compound, symmetry, system, experiment, method, remark, result
triclinic TiFeInO5, P-1, -, -, PBE+U, -, atomic volume 12 Å^3/atom
RhCo3C, Pm-3m, -, -, r2SCAN, doubtful, formation energy 0.2 eV per atom
delafossite AgInO2, R-3m, +1.2% shear strain between [11-20] and [0001], -, r2SCAN, -, ΔE vs. the undeformed cell 0.097 meV per atom; shearing stress 0.115 GPa
monoclinic C4H10, P2_1/c, -, -, SCC-DFTB+LJ (tight binding), doubtful, electron band mass 1.24 m_0
cubic PdF2, Fm-3m, -, PdF2 (phase not stated): formation enthalpy -468.6 kJ/mol (298.15 K), r2SCAN, -, formation energy -1.0 eV per atom
tetragonal PdOsSc2, P4/mmm, -, -, PBEsol, -, atomic volume 17 Å^3/atom
tetragonal PbBa2Ge2O7, I4/mmm, at a pressure of 10 GPa, -, PBEsol, -, directionally averaged hole effective mass (harmonic mean) 1.071 m_0
orthorhombic AuNaO2, Cmcm, uniaxially strained by +2% along [010], -, PBEsol, doubtful, directionally averaged hole effective mass (harmonic mean) 2.080 m_0